Crystal & Case & Theory & Remark & Result \\
\hline
crystalline BAs (F-43m) containing 6.25 Te_As impurities per hundred As sites (2.3×10²¹ cm⁻³) & periodic dopants in the neutral charge state, lattice vectors of the r2SCAN-relaxed undoped host & r²SCAN & not checked against measurements & ⟨Δa/a⟩ expected on full cell relaxation 0.645 %; dopant-induced linear strain normalized to dopant density 2.82 Å³; calculated band gap change due to dopant-induced lattice strain alone 0.020 eV \\
rutile GeO2 (P42/mnm) with Ta on 4.17% of the Ge sites (1.5×10²¹ cm⁻³) & periodic array of neutral dopants, at the undoped r2SCAN lattice & r²SCAN & not checked against measurements & ⟨Δa/a⟩ expected on full cell relaxation 0.470 %; relative c-axis expansion expected on cell optimization 0.764 %; relative linear expansion perpendicular to c expected on cell optimization 0.323 %; dopant-induced linear strain normalized to dopant density 3.15 Å³; calculated band gap change due to dopant-induced lattice strain alone -0.215 eV \\
InGaZnO$_{4}$ in the R3m structure with 2.78% S occupancy of the O positions (dopant density 1.4×10²¹ cm⁻³) & crystal with Ga and Zn in separate layers, periodic array of neutral dopants, site beside 1 Ga and 3 Zn, at the undoped r2SCAN lattice, site symmetry m & r²SCAN & not checked against measurements; another form is close in energy, and other methods may prefer it & ⟨Δa/a⟩ expected on full cell relaxation 0.535 %; relative c-axis expansion expected on cell optimization 0.919 %; relative linear expansion perpendicular to c expected on cell optimization 0.343 %; dopant-induced linear strain normalized to dopant density 3.92 Å³; calculated band gap change due to dopant-induced lattice strain alone -0.072 eV \\
InGaZnO4 (R3m) with Re on 11.1% of the In sites (1.4×10²¹ cm⁻³) & crystal with Ga and Zn in separate layers, periodic array of neutral dopants, at the undoped r2SCAN lattice & r²SCAN & not checked against measurements & ⟨Δa/a⟩ expected on full cell relaxation 0.077 %; relative c-axis expansion expected on cell optimization 0.103 %; relative linear expansion perpendicular to c expected on cell optimization 0.064 %; dopant-induced linear strain normalized to dopant density 0.57 Å³; calculated band gap change due to dopant-induced lattice strain alone -0.010 eV \\
cubic SiC (3C, F-43m) with 3.12% of the silicon atoms replaced by thallium (1.5×10²¹ cm⁻³) & periodic dopants in the neutral charge state, lattice vectors of the r2SCAN-relaxed undoped host & r²SCAN & not checked against measurements & ⟨Δa/a⟩ expected on full cell relaxation 0.616 %; dopant-induced linear strain normalized to dopant density 4.07 Å³; calculated band gap change due to dopant-induced lattice strain alone 0.012 eV \\